First-principles data

NaInSb₄ (space group Pnma, No. 62), temperature: 600, bands: hse06, carriers: electrons, doping: 19 | r²SCAN's bands fitted to HSE06's (with spin-orbit coupling) | HSE06+SOC band gap of the bands used: 0.61 eV
Li3Zr3TiNi4In3Pb (space group R3m), temperature: 300, bands: hse06, carriers: electrons, doping: 19 | r²SCAN's bands fitted to HSE06's (with spin-orbit coupling) | HSE06+SOC band gap of the bands used: 0.62 eV
Au₂SbAsTe₂ (space group P2₁, No. 4) | r²SCAN's bands fitted to HSE06's (with spin-orbit coupling) | HSE06+SOC band gap of the bands used: 0.67 eV
CdZnSb4 (space group P21/c) | r²SCAN's bands fitted to HSE06's (with spin-orbit coupling) | HSE06+SOC band gap of the bands used: 0.84 eV
ScSiSe3 (space group R-3), temperature: 600, bands: hse06, carriers: electrons, doping: 19 | r²SCAN's bands fitted to HSE06's (with spin-orbit coupling) | HSE06+SOC band gap of the bands used: 2.02 eV
NaBiTeSe (space group R-3m) | r²SCAN's bands fitted to HSE06's (with spin-orbit coupling) | HSE06+SOC band gap of the bands used: 0.96 eV
ZnSb2 (space group P41212), temperature: 600, bands: hse06, carriers: holes, doping: 19 | r²SCAN's bands fitted to HSE06's (with spin-orbit coupling) | HSE06+SOC band gap of the bands used: 1.23 eV
half-Heusler NbCoGe, temperature: 300, bands: hse06, carriers: holes, doping: 19 | r²SCAN's bands fitted to HSE06's (with spin-orbit coupling) | HSE06+SOC band gap of the bands used: 1.62 eV
CdSb₂ (space group I4₁22, No. 98), temperature: 600, bands: hse06, carriers: electrons, doping: 19 | r²SCAN's bands fitted to HSE06's (with spin-orbit coupling) | HSE06+SOC band gap of the bands used: 0.34 eV
wurtzite aluminum antimonide, temperature: 900, bands: hse06, carriers: electrons, doping: 19 | r²SCAN's bands fitted to HSE06's (with spin-orbit coupling) | HSE06+SOC band gap of the bands used: 1.39 eV
MgCdSe4 (space group R-3), temperature: 600, bands: hse06, carriers: holes, doping: 19 | r²SCAN's bands fitted to HSE06's (with spin-orbit coupling) | HSE06+SOC band gap of the bands used: 1.96 eV
RuInGa₂ (space group Pmn2₁, No. 31), temperature: 300, bands: hse06, carriers: holes, doping: 19 | r²SCAN's bands fitted to HSE06's (with spin-orbit coupling) | HSE06+SOC band gap of the bands used: 0.69 eV
In₂GaAlSiTe₄ (space group P1, No. 1) | r²SCAN's bands fitted to HSE06's (with spin-orbit coupling) | HSE06+SOC band gap of the bands used: 1.74 eV
Y₃InTe₆ (space group Cmc2₁, No. 36), temperature: 900, bands: hse06, carriers: holes, doping: 19 | r²SCAN's bands fitted to HSE06's (with spin-orbit coupling) | HSE06+SOC band gap of the bands used: 1.27 eV
orthorhombic beryllium silicon nitride (space group Pna2₁, No. 33), temperature: 300, bands: hse06, carriers: holes, doping: 19 | r²SCAN's bands fitted to HSE06's (with spin-orbit coupling) | HSE06+SOC band gap of the bands used: 6.50 eV
Sr₄PtAs₂ (space group I-42d, No. 122), temperature: 600, bands: hse06, carriers: electrons, doping: 19 | r²SCAN's bands fitted to HSE06's (with spin-orbit coupling) | HSE06+SOC band gap of the bands used: 1.40 eV
GaGe₂SbTe₆ (space group P-31c, No. 163) | r²SCAN's bands fitted to HSE06's (with spin-orbit coupling) | HSE06+SOC band gap of the bands used: 0.73 eV
LuCuZnAs2 (space group P3m1), temperature: 900, bands: hse06, carriers: holes, doping: 19 | r²SCAN's bands fitted to HSE06's (with spin-orbit coupling) | HSE06+SOC band gap of the bands used: 0.46 eV
Mg₃MoO₆ (space group R3, No. 146) | r²SCAN's bands fitted to HSE06's (with spin-orbit coupling) | HSE06+SOC band gap of the bands used: 3.83 eV
Sr₃SnI₂ (space group C2/m, No. 12), temperature: 900, bands: hse06, carriers: electrons, doping: 19 | r²SCAN's bands fitted to HSE06's (with spin-orbit coupling) | HSE06+SOC band gap of the bands used: 0.71 eV
RbCu₂TaTe₄ (space group Ama2, No. 40), temperature: 300, bands: hse06, carriers: electrons, doping: 19 | r²SCAN's bands fitted to HSE06's (with spin-orbit coupling) | HSE06+SOC band gap of the bands used: 1.70 eV
SnGeSe₂ (space group P2₁/c, No. 14), temperature: 600, bands: hse06, carriers: electrons, doping: 19 | r²SCAN's bands fitted to HSE06's (with spin-orbit coupling) | HSE06+SOC band gap of the bands used: 1.22 eV
Te₂Se (space group C2, No. 5), temperature: 900, bands: hse06, carriers: electrons, doping: 19 | r²SCAN's bands fitted to HSE06's (with spin-orbit coupling) | HSE06+SOC band gap of the bands used: 0.69 eV
LiMgPdSn-type TiFeCoAl, temperature: 300, bands: hse06, carriers: electrons, doping: 19 | r²SCAN's bands fitted to HSE06's (with spin-orbit coupling) | HSE06+SOC band gap of the bands used: 1.43 eV